Compound & Symmetry & System & Theory & Remark & Result \\
\hline
CuZnO2 & P3m1 & - & MS2 & doubtful: it includes the strain energy of another functional's geometry & enthalpy of formation -0.91 eV per atom \\
chalcopyrite CuAlS2 & I-42d & As_Cu defect, 1 in 10 & GGA-PBEsol & - & energy of substitution 2.81 eV \\